First-principles data

crystal & symmetry & case & functional & result \\
\hline
RbGaCr$_{2}$O$_{8}$ & C2/m & strontium incorporated on the rubidium sublattice, 1 of 4 replaced & r²SCAN & lattice constant a 8.592 Å; lattice constant b 5.450 Å; lattice constant c 7.723 Å; mean distance from the doped site to its 10 nearest neighbours 2.886 Å; change in volume per atom -3.470 % \\
Cs3RbK2Bi2 & P3m1 & - & GGA-PBEsol & lattice constant a 6.263 Å; lattice constant c 11.84 Å \\